Calculated properties

Calculations on B4PAsSb2 (Pmm2, No. 25) (pressurized to 12 GPa) with DFT-r2SCAN yield a longest P–X distance (X = first-shell neighbor) of 1.997 Å and a relative volume variation of -7.788 %.
With DFT-PBEsol, we obtain for Ba2Cu3O5 (Cmmm, No. 65) an average DOS within approximately ±0.4 eV of the Fermi level of 0.288 states/eV per atom, a shear modulus (VRH average) of 47.04 GPa, a polycrystalline Young's modulus (Hill) of 122.7 GPa, a highest Gamma-point phonon wavenumber of the calculated cell of 566.7 cm⁻¹, a ν_H of 0.305 and a longitudinal wave velocity of the polycrystalline aggregate of 5.198 km s⁻¹.
Calculations on SrNiTeO6 (P312, No. 149) (biaxially strained by +3.6% in the (0001) plane) with MGGAC yield a calculated minimum direct band gap of 1.812 eV.
With DFT-r2SCAN, we obtain for LaInSe2 (Pmn21) a calculated minimum direct band gap of 1.555 eV.
Calculations on SrCaMgAsP (Cmc21, No. 36) with DFT-r2SCAN yield a static k value of 15.6.
With DFT-r2SCAN, we obtain for Al2Te3Se2 (Cm, No. 8) a static k value of 21.5.
Calculations on hafnium tetrachloride (HfCl4) (I-42m, No. 121) (at the lattice parameters of TiCl4) with HSE06+D3 yield a lowest zone-center optical phonon frequency (negative if imaginary) of 59.15 cm⁻¹.
With PET-OMat-S (machine-learned potential), we obtain for ilmenite-type ZnGeO3 (R-3) (+1.2% biaxial strain in the (0001) plane) an energy difference ΔE with respect to the unstrained lattice of 3.709 meV/atom and a mean in-plane normal stress in the tension-positive convention of 4.665 GPa.
With DFT-r2SCAN, we obtain for RaCaBr4 (C2/m) an ε_∞ (isotropic average) of 3.173 and a n_∞ (orientational average) of 1.781.
With HSEsol, we obtain for MoRhAl (I4mm) a calculated E_g of 0.00 eV.
Calculations on KBaSeI (P4/mmm, No. 123) with rMS-RPBEl yield an orientationally averaged effective hole mass (harmonic average) of 0.650 mₑ.
Calculations on wurtzite cadmium telluride (P63mc, No. 186) (biaxially strained by -0.75% in the (11-20) plane) with PET-OMat-S (machine-learned potential) yield an energy difference ΔE with respect to the unstrained lattice of 0.658 meV/atom and a mean in-plane normal stress in the tension-positive convention of -0.392 GPa.
Calculations on Rb2TeO2F4 (I4/m, No. 87) (uniaxial strain ∥ [001]: -2.4%, transverse dimensions constant) with DFT-PBEsol (remark: without LO-TO splitting) yield a highest Γ-point phonon frequency of 809 cm⁻¹.
Calculations on Sc2RuP (Amm2, No. 38) with LDA (VWN) yield an average DOS within approximately ±0.2 eV of the Fermi level of 0.620 states/eV per atom and an avg. Fermi velocity v_F of 3.080 10⁵ m/s.
With DFT-PBEsol, we obtain for Zr2AgGa (P4/mmm) a volume of 18.5 Å^3/atom.
Calculations on Ba2Ga4SeS3Te4 (Pm) with DFT-PBEsol yield a B_0 of 28 GPa.